Computed values

According to r2SCAN+rVV10, the (100) LaBiS3 surface [Pnma, #62] has a surface energy γ of 0.5 J/m^2.
At the r²SCAN level, the (001) surface of ScTiAs [I4/mmm] shows a surface energy γ of 1.1 J/m^2.
According to r²SCAN, the (111) Ni6AlGe surface [P4/mmm, #123] has a surface energy γ of 2.2 J/m^2.
According to r²SCAN, the (20-1) surface of Cu10Hg3Cd2Sn5S20 [C2] has a surface energy γ of 0.5 J/m^2.